Simulation summary

PBE predicts that hexagonal SnO2 [P6222] has an energy relative to the R32 structure of 20.89 meV/atom.
PET-OMAD-S+D3(BJ) (machine-learned potential) predicts that γ-Ag3SI has an energy relative to the R32 structure of -35.47 meV/atom.
MACE-MPA-0 (machine-learned potential) gives rhombohedral ZnSnO3 [R3c] an energy relative to the R32 structure of -18.05 meV/atom.